DFT results

[DFT-HSE06] C3 Ge1 Si1 (No. 8): density of states N(E) averaged over approximately E_F ± 0.4 eV = 0.103 states/eV per atom